First-principles data

compound & symmetry & case & theory & result \\
\hline
CaNNiP & - & (100)-oriented film, ca. 7 Å thick, in the ordered crystal's own setting & PBEsol & lattice parameter along the a axis 3.620 Å; b lattice parameter 8.080 Å; nearest-neighbor distance averaged over all atoms 1.937 Å; vertical distance between the top and bottom atoms 5.566 Å \\
Ta2WMo5N8 & P3m1 & P substituting for N (site 3 of 8), 12.5% P & r2SCAN & lattice parameter along the a axis 2.893 Å; cell parameter along the c axis 23.58 Å; average of the 6 shortest interatomic distances from the doping site 2.445 Å; change in average atomic volume 4.946 % \\
Si$_{2}$TiW & Pmn2$_{1}$ & - & r2SCAN & lattice parameter along the a axis 3.981 Å; b lattice parameter 6.026 Å; cell parameter along the c axis 4.814 Å; density ρ 8.278 g/cc; nearest-neighbor distance averaged over all atoms 2.510 Å; shortest interatomic contact 2.499 Å \\
InIr$_{2}$Ti & P4/mmm & - & r2SCAN & lattice parameter along the a axis 2.990 Å; cell parameter along the c axis 7.118 Å \\
Ge$_{2}$Si$_{3}$Sn & Pmm2 & - & r2SCAN & lattice parameter along the a axis 4.019 Å; b lattice parameter 4.030 Å; cell parameter along the c axis 17.18 Å \\
MgIrZn & Imma & Au substituting for Ir, 8.33% Au & r2SCAN & lattice parameter along the a axis 4.921 Å; b lattice parameter 5.540 Å; cell parameter along the c axis 6.937 Å; average of the 12 shortest interatomic distances from the doping site 2.838 Å; change in average atomic volume 0.773 % \\
AuCu$_{2}$Sn$_{3}$ & P$\bar{3}$m1 & Ge substituting for Sn (site 2 of 3), sublattice concentration 1/18 & r2SCAN & lattice parameter along the a axis 4.194 Å; cell parameter along the c axis 15.59 Å; average of the 6 shortest interatomic distances from the doping site 2.680 Å; change in average atomic volume -0.935 % \\
BaGeSe$_{4}$Sr & P2$_{1}$/m & - & HSE06 & lattice parameter along the a axis 7.120 Å; b lattice parameter 7.094 Å; cell parameter along the c axis 8.847 Å \\
Br$_{6}$NaRb$_{2}$Sc & I4/m & S substituting for Br (2-fold site), sublattice concentration 1/30 & r2SCAN & lattice parameter along the a axis 7.668 Å; cell parameter along the c axis 11.16 Å; average of the 2 shortest interatomic distances from the doping site 2.693 Å; change in average atomic volume -0.156 % \\
LaZrCo10 & Pmmm & - & PBEsol & lattice parameter along the a axis 3.929 Å; b lattice parameter 4.807 Å; cell parameter along the c axis 8.380 Å \\
Bi$_{4}$GeTe$_{7}$ & P$\bar{3}$m1 & Sb substituting for Bi (site 2 of 2), sublattice concentration 1/12 & r2SCAN+rVV10 & lattice parameter along the a axis 4.355 Å; cell parameter along the c axis 24.24 Å; average of the 6 shortest interatomic distances from the doping site 3.102 Å; change in average atomic volume -0.369 % \\
M-GdNbO$_{4}$ & - & Zr substituting for Nb, sublattice concentration 1/4 & PBEsol & lattice parameter along the a axis 7.092 Å; b lattice parameter 10.98 Å; cell parameter along the c axis 5.118 Å; average of the 4 shortest interatomic distances from the doping site 2.014 Å; change in average atomic volume 0.514 % \\